Calculated properties

With r2SCAN+rVV10, we obtain for an unsupported (011) nanosheet comprising 10 cationic layers of orthorhombic Pca21-HfO2 (polar axis ∥ c, adsorbate-free) (remark: not checked against measurements; it may have no barrier to the lower form; only metastable) an effective CN in cation plane 1, counted from the surface toward which the polarization points of 5.3, an effective CN in cation plane 2, counted from the surface toward which the polarization points of 6.7, an effective CN in cation plane 3, counted from the surface toward which the polarization points of 6.2, an effective CN in cation plane 4, counted from the surface toward which the polarization points of 6.5, an effective CN in cation plane 5, counted from the surface toward which the polarization points of 6.4 and an effective CN in cation plane 6, counted from the surface toward which the polarization points of 6.6. Calculations on an O atom (bonded to 3 In and 1 Ga at 1.87 to 2.25 Å) in low-density non-crystalline InGaZnO4 (mass density 4.75 g/cm³) (quenched structure 4, no defects) with LAK on r2SCAN geometries (remark: such values missed their lab check; a learned potential made the glass) yield a ¹⁷O quadrupolar coupling constant C_Q of 2.19 MHz. With optB88-vdW//r2SCAN+rVV10, we obtain for MoO2Cl2 adsorbed on amorphous WO3, OH coverage 4.1 nm⁻² (native WOx model) (supercell area of 1.46 nm²) (remark: not checked against measurements; one patch of a glass that a learned potential made) a molecular adsorption energy (negative if bound) of -0.76 eV. Calculations on the gas-phase reaction HfCpCl3 + Si(OSiH3)3 → HfCpCl2 + SiCl(OSiH3)3 (second reactant: a molecular model of an E′ centre, which is a threefold Si with an unpaired electron; surface modeled: silica) with PBE0-D3(BJ)//ωB97X-D3(BJ) (remark: not checked against measurements; strong spin-orbit coupling is left out) yield a ΔH‡ (298 K, doublet path, vs. separated reactants) of -4.6 kJ mol⁻¹. With r2SCAN+rVV10//rev-vdW-DF2, we obtain for HCN adsorbed on Si-terminated C49-TiSi2(021) (axes a < c < b) (remark: the same calculation in rev-vdW-DF2 missed its lab check on binding energies) a harmonic Gibbs free energy of adsorption at 10 Pa and 200 °C of -0.74 eV, a harmonic Gibbs free energy of adsorption at 10 Pa and 300 °C of -0.48 eV and a harmonic Gibbs free energy of adsorption at 10 Pa and 400 °C of -0.22 eV. With CCSD(T)//PBE0-D3(BJ), we obtain for the gas-phase reaction Ru(CO)3(tBu-dad) → Ru(CO)3 + tBu-dad (tBu-dad: 1,4-di-tert-butyl-1,4-diazabutadiene) (remark: not checked against measurements) a bond-breaking enthalpy at 298 K of 275.5 kJ mol⁻¹. With HSE06 on r2SCAN+rVV10 geometries, we obtain for AlN, layered hexagonal, buckling suppressed by constraint, Cr dopant on 16.7% of cation sites (0 GPa, Al40Cr8N48 quasirandom supercell, single configuration) (remark: not checked against measurements; an electronic state is unsure) a valence band edge relative to the wurtzite VBM, with levels aligned at the anions of -0.42 eV and a conduction band minimum relative to that of the wurtzite phase, anion-aligned of 0.20 eV. With HISS, we obtain for oxygen vacancy (V_O) close to the interface between amorphous HfO2 and amorphous InGaZnO4 (1.5 Å into the amorphous HfO2 from interface 2, total charge 0, reaction: the O vacancy + H2 → 2 H on its cations) (remark: one path at one site in one model; the reactants have a lower arrangement; not checked against measurements) an EIS relative to neutral site + H2(g) of 0.75 eV. Calculations on the surface reaction CH2CO* → CH2C* + O* on the Si-terminated IrSi(011) surface (axes b < a < c) with optB88-vdW//rev-vdW-DF2 (remark: not checked against measurements) yield a reaction energy with each species adsorbed separately of 0.72 eV. Calculations on an adatom of H on free-standing monolayer WS2 (2H) under 2% biaxial tension with HSE06 (remark: the same atoms are lower as another defect; such values missed their lab check) yield a donor level (1+/0) above Ev of 1.17 eV, a donor level (1+/0) below Ec of 0.71 eV and a charge-state transition energy E(+1/0) on the absolute vacuum scale of -4.86 eV. Calculations on a lone W adatom on the Si-alloyed Ru(0001) surface, with Si in 25% of top-layer sites with RPBE (remark: not checked against measurements; the added element's arrangement is assumed) yield an activation energy for adatom hopping along the easiest direction of 0.624 eV and an exchange diffusion barrier with a surface atom of 0.553 eV. With RPBE//r2SCAN+rVV10, we obtain for the reaction F(g) → F(surface) on Mo(110) with 7.2 × 10¹⁴ F atoms/cm² adsorbed onto its 0.5 ML (2×1) phase of threefold-hollow O (cell area 1.12 nm²) (remark: r2SCAN+rVV10 missed its lab check; a rebuilt layer, which a real surface needn't reach) an average reaction energy from zero to this coverage of -4.24 eV.